First-principles data

With r²SCAN on HSE06 geometries, we obtain for Si on C's site next to vanadium (V, which isn't a vacancy) on Si's site in 4H-SiC (P63mc) (4H polytype, charge +2, spin 1/2, on the hexagonal site of C and the hexagonal site of Si, about Cs symmetry, nucleus: Si with 4 C at 1.88 to 1.90 Å, 3.59 Å from the atom with the most spin, mean of 2 alike) (remark: rough, as it's sensitive to the k-mesh; the isotropic part lacks core polarization) an isotropic ²⁹Si hyperfine coupling a of -10.0 MHz and an axial ²⁹Si hyperfine coupling b (A∥ = a + 2b) of -0.82 MHz.